- mercury difluoride (space group P42/mnm, No. 136): MS-B86bl CBM effective mass 0.38 m_e
- beta-tridymite silicon(IV) oxide: GLLB-SC CBM effective mass 0.62 m_e; vs measured: SiO2 (amorphous): electron mass = 0.5 m_e (film, tunnelling effective mass, thermally grown thin oxide, Fowler-Nordheim tunnelling)